Crystal & Space group & Theory & D$_{calc}$ [g cm⁻³] & Average nearest-neighbour interatomic distance [angstrom] & Cell length a [angstrom] & c [angstrom] & Average nearest-neighbor distance at the 4-coordinate N site [angstrom] \\
\hline
Al$_{5}$NAs$_{4}$ & R3m & DFT-PBEsol & 3.680 & 2.285 & 3.849 & 47.33 & 2.171 \\